Calculations on V3Ni10Cu5Pb2 [Pmm2] with r²SCAN yield an elongation of the Wulff polyhedron of 1, a flatness of the Wulff construction of 7.15, a percentage area of the main crystallographic form in the equilibrium habit of 79 %, a mean surface energy of the equilibrium morphology of 0.60 J m⁻², a ΔE_f (5 nm particle) of 0.037 eV per atom and an ECS sphericity of 0.53.

Calculations on alpha-TeO2 [P41212] with r²SCAN+rVV10 yield an elongation of the Wulff polyhedron of 1.11, a flatness of the Wulff construction of 1, a percentage area of the main crystallographic form in the equilibrium habit of 95 %, a mean surface energy of the equilibrium morphology of 0.54 J m⁻², a ΔE_f (5 nm particle) of -1.053 eV per atom and an ECS sphericity of 0.87.

Calculations on Ba5Ru2O10 [P63/mmc] with r²SCAN yield an elongation of the Wulff polyhedron of 1.15, a flatness of the Wulff construction of 1, a percentage area of the main crystallographic form in the equilibrium habit of 74 %, a mean surface energy of the equilibrium morphology of 0.68 J m⁻², a ΔE_f (5 nm particle) of -2.257 eV per atom and an ECS sphericity of 0.91.

Calculations on ZrSeS [P3m1] with r²SCAN+rVV10 yield an elongation of the Wulff polyhedron of 1 and a ΔE_f (5 nm particle) of -1.591 eV per atom.

Calculations on ordered Hg0.8Cd0.2Te [I-4] with r²SCAN+rVV10 yield an elongation of the Wulff polyhedron of 1.16, a flatness of the Wulff construction of 1, a percentage area of the main crystallographic form in the equilibrium habit of 55 %, a mean surface energy of the equilibrium morphology of 0.27 J m⁻², a ΔE_f (5 nm particle) of -0.151 eV per atom and an ECS sphericity of 0.91.

Calculations on AuIn2S3Cl [R-3m] with r²SCAN+rVV10 yield an elongation of the Wulff polyhedron of 1, a flatness of the Wulff construction of 1.02, a percentage area of the main crystallographic form in the equilibrium habit of 41 %, a mean surface energy of the equilibrium morphology of 0.47 J m⁻², a ΔE_f (5 nm particle) of -0.630 eV per atom and an ECS sphericity of 0.94.

Calculations on ScGa(BO3)2 [R-3] with r²SCAN yield an elongation of the Wulff polyhedron of 1, a flatness of the Wulff construction of 1.33, a percentage area of the main crystallographic form in the equilibrium habit of 74 %, a mean surface energy of the equilibrium morphology of 1.00 J m⁻², a ΔE_f (5 nm particle) of -2.730 eV per atom and an ECS sphericity of 0.89.

With r²SCAN+rVV10, we obtain for TlCaAl3Si5O16 [P-1] an elongation of the Wulff polyhedron of 1.04, a flatness of the Wulff construction of 4.13, a percentage area of the main crystallographic form in the equilibrium habit of 68 %, a ΔE_f (5 nm particle) of -2.977 eV per atom and an ECS sphericity of 0.63.

Calculations on Y4C5 [Pbam] with r²SCAN yield an elongation of the Wulff polyhedron of 1.15, a flatness of the Wulff construction of 1.31, a percentage area of the main crystallographic form in the equilibrium habit of 41 %, a mean surface energy of the equilibrium morphology of 1.20 J m⁻², a ΔE_f (5 nm particle) of -0.311 eV per atom and an ECS sphericity of 0.90.

Calculations on NaY11C6 [P3m1] with r²SCAN yield an elongation of the Wulff polyhedron of 1 and a percentage area of the main crystallographic form in the equilibrium habit of 56 %.

With r²SCAN, we obtain for LiMgSn2Ta3WO16 [Cmm2] an elongation of the Wulff polyhedron of 1.08, a percentage area of the main crystallographic form in the equilibrium habit of 65 % and a ΔE_f (5 nm particle) of -2.563 eV per atom.

With r²SCAN, we obtain for BaGdO2 [R-3m] (remark: with most of the surface rearranged) an elongation of the Wulff polyhedron of 1.11, a flatness of the Wulff construction of 1, a percentage area of the main crystallographic form in the equilibrium habit of 50 %, a mean surface energy of the equilibrium morphology of 0.56 J m⁻², a ΔE_f (5 nm particle) of -2.876 eV per atom and an ECS sphericity of 0.95.

Calculations on ordered Cs0.5Na0.5Sr3Nb8O16 [Pm] with r²SCAN yield an elongation of the Wulff polyhedron of 1.01, a flatness of the Wulff construction of 2.5, a percentage area of the main crystallographic form in the equilibrium habit of 56 %, a mean surface energy of the equilibrium morphology of 0.95 J m⁻², a ΔE_f (5 nm particle) of -2.675 eV per atom and an ECS sphericity of 0.77.

Calculations on Mn3In2Cl8 [R-3m] with r²SCAN+rVV10 yield an elongation of the Wulff polyhedron of 1, a flatness of the Wulff construction of 2.14, a percentage area of the main crystallographic form in the equilibrium habit of 43 %, a mean surface energy of the equilibrium morphology of 0.19 J m⁻², a ΔE_f (5 nm particle) of -1.389 eV per atom and an ECS sphericity of 0.85.

Calculations on W5Ge3 [I4/mcm] with r²SCAN yield an elongation of the Wulff polyhedron of 1.02, a flatness of the Wulff construction of 1, a percentage area of the main crystallographic form in the equilibrium habit of 25 %, a mean surface energy of the equilibrium morphology of 1.56 J m⁻², a ΔE_f (5 nm particle) of 0.409 eV per atom and an ECS sphericity of 0.96.

With r²SCAN, we obtain for Sc4Hf3Zr2C6N2HF [R-3m] an elongation of the Wulff polyhedron of 1, a flatness of the Wulff construction of 32.12, a percentage area of the main crystallographic form in the equilibrium habit of 95 %, a mean surface energy of the equilibrium morphology of 0.25 J m⁻² and an ECS sphericity of 0.22.

With r²SCAN, we obtain for Zr5Al3C [P63/mcm] an elongation of the Wulff polyhedron of 1.05, a flatness of the Wulff construction of 1, a percentage area of the main crystallographic form in the equilibrium habit of 32 %, a mean surface energy of the equilibrium morphology of 1.82 J m⁻², a ΔE_f (5 nm particle) of -0.305 eV per atom and an ECS sphericity of 0.97.

With r²SCAN, we obtain for D88 Ti5Si3 an elongation of the Wulff polyhedron of 1, a flatness of the Wulff construction of 1.15, a percentage area of the main crystallographic form in the equilibrium habit of 33 %, a mean surface energy of the equilibrium morphology of 2.27 J m⁻², a ΔE_f (5 nm particle) of -0.533 eV per atom and an ECS sphericity of 0.97.

Calculations on orthorhombic BaSiO3 with r²SCAN+rVV10 yield an elongation of the Wulff polyhedron of 1.1, a flatness of the Wulff construction of 1.44, a percentage area of the main crystallographic form in the equilibrium habit of 38 %, a mean surface energy of the equilibrium morphology of 0.82 J m⁻², a ΔE_f (5 nm particle) of -3.164 eV per atom and an ECS sphericity of 0.88.

With r²SCAN+rVV10, we obtain for MgIn2Te4 [P-42c] an elongation of the Wulff polyhedron of 1.05, a flatness of the Wulff construction of 1, a mean surface energy of the equilibrium morphology of 0.47 J m⁻², a ΔE_f (5 nm particle) of -0.469 eV per atom and an ECS sphericity of 0.93.

With r²SCAN+rVV10, we obtain for Hf4Nb8TlSi12Sb8Te4 [Cm] (remark: with most of the surface rearranged) an elongation of the Wulff polyhedron of 1.04, a flatness of the Wulff construction of 6.24, a percentage area of the main crystallographic form in the equilibrium habit of 76 %, a mean surface energy of the equilibrium morphology of 0.54 J m⁻², a ΔE_f (5 nm particle) of -0.419 eV per atom and an ECS sphericity of 0.56.

With r²SCAN, we obtain for Ta19O20 [Cmmm] an elongation of the Wulff polyhedron of 1.05, a flatness of the Wulff construction of 2.6, a mean surface energy of the equilibrium morphology of 1.20 J m⁻², a ΔE_f (5 nm particle) of -2.048 eV per atom and an ECS sphericity of 0.74.

With r²SCAN, we obtain for η-Mn3N2 an elongation of the Wulff polyhedron of 1.21, a flatness of the Wulff construction of 1 and a mean surface energy of the equilibrium morphology of 1.07 J m⁻².

Calculations on Sc2Mg2Ag [I4/mmm] with r²SCAN+rVV10 yield an elongation of the Wulff polyhedron of 1, a flatness of the Wulff construction of 1.24, a percentage area of the main crystallographic form in the equilibrium habit of 33 %, a mean surface energy of the equilibrium morphology of 1.17 J m⁻², a ΔE_f (5 nm particle) of 0.093 eV per atom and an ECS sphericity of 0.93.

With r²SCAN, we obtain for Zr4SiC2 [Cmcm] an elongation of the Wulff polyhedron of 1.07, a flatness of the Wulff construction of 1.03, a percentage area of the main crystallographic form in the equilibrium habit of 49 %, a mean surface energy of the equilibrium morphology of 1.92 J m⁻², a ΔE_f (5 nm particle) of -0.631 eV per atom and an ECS sphericity of 0.89.

Calculations on Cs2NiAl4Si2 [Ccce] with r²SCAN+rVV10 yield an elongation of the Wulff polyhedron of 1.08 and a percentage area of the main crystallographic form in the equilibrium habit of 81 %.

Calculations on Ni3SiH [P4/mbm] with r²SCAN (remark: with most of the surface rearranged) yield an elongation of the Wulff polyhedron of 1.02, a flatness of the Wulff construction of 1, a mean surface energy of the equilibrium morphology of 1.59 J m⁻², a ΔE_f (5 nm particle) of -0.198 eV per atom and an ECS sphericity of 0.95.

Calculations on CaPt3O4 [Pm-3n] with r²SCAN yield an elongation of the Wulff polyhedron of 1, a flatness of the Wulff construction of 1, a mean surface energy of the equilibrium morphology of 1.32 J m⁻², a ΔE_f (5 nm particle) of -1.112 eV per atom and an ECS sphericity of 0.96.

With r²SCAN, we obtain for beta-Nb2C [P-31m] an elongation of the Wulff polyhedron of 1.03, a flatness of the Wulff construction of 1, a percentage area of the main crystallographic form in the equilibrium habit of 40 %, a mean surface energy of the equilibrium morphology of 2.85 J m⁻², a ΔE_f (5 nm particle) of -0.257 eV per atom and an ECS sphericity of 0.95.

With r²SCAN, we obtain for beta-PbO2 [P42/mnm] an elongation of the Wulff polyhedron of 1.16, a flatness of the Wulff construction of 1, a percentage area of the main crystallographic form in the equilibrium habit of 40 %, a mean surface energy of the equilibrium morphology of 0.92 J m⁻², a ΔE_f (5 nm particle) of -0.860 eV per atom and an ECS sphericity of 0.93.

Calculations on Ti4MoB2HTe [C2/m] with r²SCAN yield an elongation of the Wulff polyhedron of 1.04, a flatness of the Wulff construction of 1.41, a percentage area of the main crystallographic form in the equilibrium habit of 38 %, a mean surface energy of the equilibrium morphology of 1.77 J m⁻², a ΔE_f (5 nm particle) of -0.437 eV per atom and an A({001})/A_total from the Wulff construction of 38 %.

Calculations on K2Ti2O5 [C2/m] with r²SCAN yield an elongation of the Wulff polyhedron of 1.83, a flatness of the Wulff construction of 1.3, a percentage area of the main crystallographic form in the equilibrium habit of 42 %, a mean surface energy of the equilibrium morphology of 0.44 J m⁻², a ΔE_f (5 nm particle) of -2.822 eV per atom and an ECS sphericity of 0.82.